DFT results

At the r2SCAN on HSE06 geometries level, a substitutional silver impurity (Ag_{Si}) in diamond cubic Si (charge -2, spin 1/2, about C1 symmetry, nucleus: Si with 4 Si at 2.36 to 2.37 Å, 7.64 Å from the atom with the most spin) (remark: the isotropic part lacks core polarization) shows an A_iso(²⁹Si) of -34.1 MHz and a silicon-29 dipolar hyperfine coupling constant (A∥ − A_iso)/2 of -3.39 MHz.